First-principles data

MgLa2O4 in I4/mmm was studied in LAK, where its hole mass (harmonic mean over directions) equals 1.925 m_e.
Within PBE, CdZn3O4 in Cm (-1% uniaxial strain along [100]) is found to have a volume of 13.4 Å³/atom.
Experiment gives YAlO3 (perovskite, Pnma) a density of 5.37 g/cm³ (single crystal). Within PBEsol, cubic perovskite YAlO3 is found to have a lattice constant a of 3.672 Å, a density of 5.498 g/cm³, a mean distance to the nearest neighbour of 1.988 Å, a shortest distance from O to its first shell of neighbours of 1.836 Å and a longest distance from O to its first shell of neighbours of 1.836 Å.
FeCo7 in P-6m2 ((0001)-plane biaxial strain: +1.6%) was studied in SevenNet-l3i5 (machine-learned potential), where its volume equals 11.1 Å³/atom.
Within LDA, Mo3ReS8 in Pmm2 (-3% biaxial strain in the (010) plane) is found to have a density of states within about 0.4 eV of the Fermi level of 0.223 states/eV per atom.
Ta2Al3C4 in P63/mmc was studied in r²SCAN, where its density of states within about 0.4 eV of the Fermi level equals 0.124 states/eV per atom.
BAs in P63/mmc ((0001)-plane biaxial strain: +1%) was studied in r²SCAN+rVV10, where its energy relative to the unstrained cell equals 5.061 meV/atom and its mean in-plane stress, positive in tension equals 4.350 GPa.
Within MS2, Fe2AlO4 spinel in Fd-3m is found to have a density of states within about 0.4 eV of the Fermi level of 0.329 states/eV per atom, a spin polarisation near the Fermi level of -99.84 % and a largest spin moment on one atom of 3.867 μB.
Within PBEsol+SOC, MgZrInC in P-6m2 is found to have a calculated band gap of 0.00 eV.
ScVAlC in P-6m2 (-3% uniaxial strain along [11-20], other dimensions held) was studied in PBEsol, where its calculated band gap equals 0.00 eV.
SnSi3O8 in R3m was studied in PBEsol, where its density equals 2.349 g/cm³, its mean distance to the nearest neighbour equals 1.632 Å, its lattice constant a equals 5.434 Å, its lattice constant c equals 27.46 Å and its mean distance from the Sn site to its 4 nearest neighbours equals 1.881 Å.
Within MACE-MPA-0 (machine-learned potential), GeSi2 in C2/m (uniaxial strain ∥ [100]: +3.6%, transverse dimensions constant) is found to have a lowest optical phonon at the zone centre (negative if imaginary) of 111.5 cm⁻¹.
ThAu in Cmcm ((001)-plane biaxial strain: +1.5%) was studied in r²SCAN, where its longest distance from Au to its first shell of neighbours equals 3.336 Å and its strain normal to the (001) plane equals -1.828 %.
AuAg3Sn4 in C2/m was studied in revPBE, where its density of states within about 0.2 eV of the Fermi level equals 0.358 states/eV per atom.
Within PBE, Cs3BiSbCl9 in P3m1 is found to have a lattice constant a of 7.850 Å, a lattice constant c of 9.573 Å, a density of 3.408 g/cm³ and a mean distance to the nearest neighbour of 2.893 Å.
Within HSE06, NaLiCrO4 in Cmcm is found to have a calculated smallest direct gap of 4.030 eV.
ordered Hf0.5Ti0.5O2 in P21/m (cell parameters taken from HfZrO4) was studied in PBE, where its hole mass (harmonic mean over directions) equals 1.721 m_e.
In experiments on MnSe2 (pyrite, Pa-3), the ordered moment is 5 μB (for Mn). MnSe2 in Pa-3 (ferromagnetic order) was studied in HSE06, where its largest spin moment on one atom equals 1.186 μB.
Sb2Ti2O7 in Fd-3m (cell parameters taken from Sb2Sn2O7) was studied in RPBE (remark: doubtful), where its hole mass (harmonic mean over directions) equals 2.216 m_e.
Within PW91, cubic Laves phase YRh2 (remark: doubtful: the k-mesh, or the interpolation on it, may be too coarse) is found to have a density of states within about 0.2 eV of the Fermi level of 0.554 states/eV per atom.
Ag2PdSn in Pm (+2% biaxial strain parallel to (001), zero out-of-plane strain) was studied in PBEsol, where its density of states within about 0.2 eV of the Fermi level equals 0.415 states/eV per atom.
PbTi2SiO6 in P4mm was studied in LAK (remark: doubtful), where its electron effective mass equals 1.96 m_e.
Ag2CuSn in P21/m ((010)-plane biaxial strain: -0.75%) was studied in r²SCAN, where its volume equals 17.2 Å³/atom.
Co2AgAl3 in Cm (at 3 GPa) was studied in PBEsol, where its calculated band gap equals 0.00 eV.